Simulation summary

GaBiCu2O4 (P-3m1); LDA; mean electron mass 0.50 electron masses